Calculated properties

At the r²SCAN level, amorphous 36ZrO2–35SiO2–23HfO2–6TiO2 (mol%) (remark: a learned potential made the glass) shows a static dielectric constant of 12.8.